| compound | case | method | remark | Hf 4f7/2 core-level binding energy (CLBE, from the surface's pre-adsorption vacuum level, aligned to one measured peak) [eV] |
|---|---|---|---|---|
| hydroxylated (-111) face of monoclinic-phase HfO2 bearing 2.3 terminal and 2.3 bridging OH groups per square nanometer | surface Hf atom (bonded to 6 O, and to N of the adsorbate; 1.8 Å below the adsorbate-free surface's top heavy atom) beside intact adsorbed HNEtMe, adsorbed at a surface density of 0.76 × 10¹⁴ per cm² | HSE06 ΔSCF on r2SCAN+rVV10 geometries | its lab check passed, but had no case like this; its calibration, in a metal, may not carry over; less sure for a transition metal in a compound | 21.46 |